{"compound": "hydroxylated monoclinic HfO₂ (1̄11) facet with 2.3 terminal OH and 2.3 μ-OH groups per nm²", "system": "surface O atom (bonded to 3 Hf, and to Sn of the adsorbate; 1.3 Å below the adsorbate-free surface's top heavy atom) beside the adsorbed product of the step O-H* + Sn(NMe2)4 → O-Sn(NMe2)3* + HNMe2, areal coverage of 0.76 per square nanometer", "method": "HSE06 ΔSCF on r2SCAN+rVV10 geometries", "remark": "its lab check passed, but had no case like this; the product may have lower forms", "core-level O 1s binding energy (from the vacuum level of the adsorbate-free surface, calibrated to one measured line) [eV]": 534.98, "core-level O 1s binding-energy shift (relative to the substrate's own line) [eV]": -0.21}
{"compound": "a-SiO₂ (4.1 Si-CH₃/nm²)", "system": "surface O atom (bonded to 2 Si, and to Hf of the adsorbate; 1.5 Å below the adsorbate-free surface's top heavy atom) beside intact adsorbed Hf(OEt)4, areal coverage of 0.34 per square nanometer", "method": "PBEsol ΔSCF on r2SCAN+rVV10 geometries", "remark": "its lab check passed, but had no case like this; one small patch, and a learned potential made the glass", "core-level O 1s binding energy (from the vacuum level of the adsorbate-free surface, calibrated to one measured line) [eV]": 537.31, "core-level O 1s binding-energy shift (relative to the substrate's own line) [eV]": 0.01}
{"compound": "hydroxylated wz-ZnO(0001) (5.6 μ-OH nm⁻²)", "system": "surface O atom (bonded to H and 2 Zn; donating an H bond to O; 0.2 Å above the adsorbate-free surface's top heavy atom; one of 2 alike) beside the adsorbed product of the step O-InMe(dmp)* + H2O → O-In(OH)(dmp)* + CH4 (earlier: InMe2(dmp) binds at O-H and loses Me as CH4; dmp = 3-dimethylaminopropyl), areal coverage of 0.92 per square nanometer", "method": "HSE06 ΔSCF on r2SCAN+rVV10 geometries", "remark": "its lab check passed, but had no case like this; the slab has an unscreened polarization field; the slab's own field lowers the top's lines by roughly 0.2 eV against the substrate's; the product may have lower forms", "core-level O 1s binding energy (from the vacuum level of the adsorbate-free surface, calibrated to one measured line) [eV]": 533.93, "core-level O 1s binding-energy shift (relative to the substrate's own line) [eV]": 0.82}
{"compound": "hydroxylated monoclinic ZrO₂(1̄11) surface (4.5 bridging OH/nm²)", "system": "surface O atom (bonded to H and Zr, and to Si of the adsorbate; 0.9 Å above the adsorbate-free surface's top heavy atom) beside intact adsorbed SiH3(NiPr2), areal coverage of 0.75 per square nanometer", "method": "r2SCAN ΔSCF on r2SCAN+rVV10 geometries", "remark": "its lab check passed, but had no case like this; a bond of the surface opens", "core-level O 1s binding energy (from the vacuum level of the adsorbate-free surface, calibrated to one measured line) [eV]": 536.78, "core-level O 1s binding-energy shift (relative to the substrate's own line) [eV]": 2.12, "initial-state part of the O 1s shift (relative to the substrate's own line) [eV]": 0.85, "final-state (screening) part of the O 1s shift (relative to the substrate's own line) [eV]": 1.27}